Calculated properties

Compound, Case, Theory, Remark, Result
reaction Rh(EtCp)(cod)* → Rh(EtCp)* + cod* on Rh(211) precovered with 7.9 NH per nm², "1.78 nm² cell, cod: 1,5-cyclooctadiene", RPBE//rev-vdW-DF2, "DFT didn't follow the whole path; the reactant is unbound in this method, so this means little", forward activation barrier from the adsorbed reactant 2.46 eV
"CH3CH(CH3)OH* → CH3CH(CH3)O* + H* step on iridium(111) carrying 2.5 preadsorbed N,N'-dimethylacetamidinate (Me-amd) ligands per nm²", "1.61 nm² cell, Me-amd: N,N'-dimethylacetamidinate", r2SCAN+rVV10//rev-vdW-DF2, the same calculation in rev-vdW-DF2 missed its lab check on clean surfaces' barriers, forward activation barrier from the adsorbed reactant 0.65 eV
the reaction HCl* → Cl* + H* on Mo(321) precovered with 7.2 Cl per nm², 1.11 nm² cell, r2SCAN+rVV10//rev-vdW-DF2, the same calculation in rev-vdW-DF2 missed its lab check on clean surfaces' barriers; the saddle has no imaginary mode on a rigid slab; the saddle is mainly another motion than the bond's breaking; the top lies below the separated reactants or products, forward activation barrier from the adsorbed reactant -0.01 eV; activation barrier for the back reaction starting from separately adsorbed products 2.27 eV
the reaction HCOOH* → HCOO* + H* on Ru(0001) precovered with 2.9 PF3 per nm², 1.02 nm² cell, rev-vdW-DF2, this method missed its lab check on clean surfaces' barriers, "forward activation barrier from the adsorbed reactant 0.36 eV; activation barrier for the back reaction starting from separately adsorbed products 1.35 eV; ETS(covered) − ETS(clean), both relative to the gas phase -0.07 eV"
splitting of chemisorbed CH3O into adsorbed CH3 and an oxygen adatom on Al-terminated NiAl(100), -, rev-vdW-DF2, this method missed its lab check, forward activation barrier from the adsorbed reactant 1.56 eV
reaction Co(tmeda)Cl2* → Co(CH3N(CH2)CH2CH2N(CH3)CH3)Cl2* + H* on Si-terminated CoSi2(111) precovered with 2.7 N(CH3)2 per nm², "1.49 nm² cell, tmeda: tetramethylethylenediamine", RPBE//rev-vdW-DF2, "a bond is so stretched that an adsorbate may be little more than its pieces; includes a transfer of charge that depends on the cell, and is probably overstated; further bonds break past the saddle; the reactant is unbound in this method, so this means little", forward activation barrier from the adsorbed reactant 2.16 eV